{"compound": "(010) Hg₂Cd₂STe₃ surface", "space_group": "#8", "system": "thickness t = 6.7 Å", "method": "HSE06 hybrid DFT", "E_vac − E_CBM [eV]": 3.9}
{"compound": "(100) ordered Mg₀.₅Zn₀.₅Se surface", "space_group": "#31", "system": "thickness t = 4.1 Å", "method": "DFT-LDA", "E_vac − E_CBM [eV]": 3.7}
{"compound": "Li2O", "space_group": "P42/mnm", "system": "(001) surface, 10.7 Å film", "method": "sX-LDA", "E_vac − E_CBM [eV]": 1.8}
{"compound": "ReTl₂Br₆", "space_group": "#12", "system": "two-dimensional (2D) nanosheet, 2-layer", "method": "HSEsol", "remark": "not the ground state", "E_vac − E_CBM [eV]": 4.5}
{"compound": "(112̄0) Zn₃Mg₂STe₄ surface", "space_group": "#160", "system": "thickness t = 4.3 Å", "method": "HSEsol", "E_vac − E_CBM [eV]": 2.8}
{"compound": "(001) TlCsF₂ surface", "space_group": "#12", "system": "thickness t = 10.8 Å", "method": "HSE12s", "E_vac − E_CBM [eV]": 1.6}
{"compound": "(112̄0) Sc₄C₂SSe surface", "space_group": "#187", "system": "thickness t = 3.4 Å", "method": "HISS+SOC", "remark": "doubtful: this k-mesh is coarse for a metal", "E_vac − E_CBM [eV]": 2.4}
{"compound": "(010) Sc₂YLaO₆ surface", "space_group": "#31", "system": "thickness t = 11.5 Å", "method": "r2SCAN meta-GGA", "E_vac − E_CBM [eV]": 1.7}
{"compound": "AcFI₂", "system": "two-dimensional (2D) nanosheet", "method": "DFT (PBEsol)", "E_vac − E_CBM [eV]": 3.3}
{"compound": "(110) AgBaAsTe₃ surface", "space_group": "#11", "system": "thickness t = 7.8 Å", "method": "TM", "E_vac − E_CBM [eV]": 3.3}
{"compound": "MgCN2", "space_group": "R-3m", "system": "(10-10) surface, 5.6 Å film", "method": "HISS", "remark": "doubtful: the cells may differ in a second way, such as a distortion that only some of them made, so their differences needn't come from the stated change", "E_vac − E_CBM [eV]": 3.4}
{"compound": "(100) SnAg₂BeS₄ surface", "space_group": "#82", "system": "thickness t = 14.1 Å", "method": "r2SCAN meta-GGA", "E_vac − E_CBM [eV]": 3.9}
{"compound": "MgZn2Te3", "space_group": "Cmc21", "system": "(110) surface, 12.8 Å film", "method": "N12", "E_vac − E_CBM [eV]": 3.2}
{"compound": "NiAs-type MgSe", "space_group": "P63/mmc", "system": "(11-20) surface, 11.5 Å film", "method": "DFT-LDA", "E_vac − E_CBM [eV]": 4.0}
{"compound": "(112̄0) PuSrO₄ surface", "space_group": "#166", "system": "thickness t = 7.8 Å", "method": "HSE06 hybrid DFT", "remark": "doubtful", "E_vac − E_CBM [eV]": 3.9}
{"compound": "CaOCl", "system": "neutral missing oxygen atom (v_{O}) in a sheet, supercell of 24 atoms", "method": "DFT-LDA", "E_vac − E_CBM [eV]": 4.7}